Calculated properties

formula  theory  C-H bond length in the transition state (breaking bond) [angstrom]  absolute value of the transition-state imaginary frequency, frozen slab [cm⁻¹]  Q_ads^TS (Bader, net) [e]  E_ZPE(TS) − E_ZPE(IS) [eV]
decomposition of CH₃N(CH₂)CHC(CH₂)O* into CH₃N(CH)CHC(CH₂)O* and H* over Ni/Si-terminated NiSi(010) (lattice constants ordered b < a < c)  rev-vdW-DF2  1.61  898  -2.18  -0.20